AgLuTe2 (P3m1, no. 156)
functional: r²SCAN
ion-clamped dielectric constant: 8.59
frequency of the lowest Γ-point optical mode: 51 cm⁻¹
highest vibrational frequency: 172 cm⁻¹

KMg2Cd2As3 (P-4m2, no. 115)
functional: GGA-PBEsol
ion-clamped dielectric constant: 10.77
frequency of the lowest Γ-point optical mode: 50 cm⁻¹
highest zone-centre phonon wavenumber with the longitudinal-optical (LO) correction: 277 cm⁻¹
vibrational frequency of potassium moving in phase with its own copies: 69 cm⁻¹

SrTi(BO3)2 (R-3, no. 148)
functional: HSE
ion-clamped dielectric constant: 3.45
frequency of the lowest Γ-point optical mode: 124 cm⁻¹
highest zone-centre phonon wavenumber with the longitudinal-optical (LO) correction: 1425 cm⁻¹

rock-salt TlCl (Fm-3m, no. 225)
functional: r²SCAN
ion-clamped dielectric constant: 4.20
lab value: TlCl (Pm-3m): electronic permittivity = 5.1 (square of refractive index)

Ca2AlVO6 (C2/m, no. 12)
functional: r²SCAN
ion-clamped dielectric constant: 5.66
frequency of the lowest Γ-point optical mode: 65 cm⁻¹
highest zone-centre phonon wavenumber with the longitudinal-optical (LO) correction: 840 cm⁻¹
average frequency of the IR-active modes: 216 cm⁻¹

Ag4CuI4Br (I-4, no. 82)
functional: r²SCAN
ion-clamped dielectric constant: 4.86

CdBeSi2O6 (C222, no. 21)
functional: r²SCAN
ion-clamped dielectric constant: 2.66
frequency of the lowest Γ-point optical mode: 51 cm⁻¹
highest zone-centre phonon wavenumber with the longitudinal-optical (LO) correction: 1133 cm⁻¹

CsAgMoO4 (I-4, no. 82)
functional: r²SCAN
ion-clamped dielectric constant: 3.09
frequency of the lowest Γ-point optical mode: 48 cm⁻¹
highest zone-centre phonon wavenumber with the longitudinal-optical (LO) correction: 890 cm⁻¹